formula; symmetry; system; method; remark; result
ScGaIn₆Al₂N₁₀; C2; -; SG4; -; calculated energy gap 0.53 eV
Zr3TaS8; R-3m; -; rVV10; -; mean atomic volume 22.6 Å³/atom
Sn₄GeTe₅(110) surface; I4; thickness t = 13.9 Å; DFT-r2SCAN; -; valence band maximum below the vacuum level 4.56 eV
cubic TiAl₃(111) surface; -; thickness t = 9.1 Å; DFT-PBEsol; -; surface energy γ 1.15 J/m2
Cs₂LiMnH₆; P-3; neutral Heᵢ defect, 30-atom supercell, referenced to the pure elements; DFT-PBEsol; -; defect formation enthalpy ΔHf 0.39 eV
Pd₄AgSn; -; (100) film, slab thickness of about 8 Å, indexed in the ordered cell, Pd atoms nearest the surface replaced with Ni; HSE12; -; total magnetic moment per atom 0.34 μB/atom
LiSrCuF₆; P312; O_F defect, site fraction 1/18; LDA+U; -; "net spin magnetic moment per cell 7 μ_B; maximum local spin moment 1.254 μ_B"
V₂Pd₂AgAu; C2; -; DFT-PBEsol; doubtful; "density of electronic states g(E) within roughly 0.4 eV on either side of the Fermi level 0.813 states/eV per atom; spin polarisation in the vicinity of the Fermi level 3.10 %; maximum local spin moment 0.822 μ_B; formation energy referenced to the C2/c phases of VPdAu and VPdAg -5.610 meV atom⁻¹"
AgCu₂TiS₄; I-42m; P_S defect, site fraction 1/16; r2SCAN+SOC; doubtful: it includes the strain energy of another functional's geometry; substitution energy 1.51 eV
BaSrMg₁₂Zn₈; P-6m2; -; PET-OMAD-S (machine-learned potential); -; mean atomic volume 21.2 Å³/atom
In₂GaAlTe₄(100) surface; C2; thickness t = 10.5 Å; HISS; doubtful: it includes the strain energy of another functional's geometry; surface energy γ 0.30 J/m2
InAl₃PAs₃; Pmm2; Ga_Al defect (site 3 of 3), site fraction 1/12; DFT-r2SCAN; -; "unit cell dimension a 4.046 Å; cell length b 4.049 Å; lattice parameter c 11.48 Å; average distance from the impurity site to the 4 nearest atoms 2.434 Å; relative change in volume per atom -0.025 %"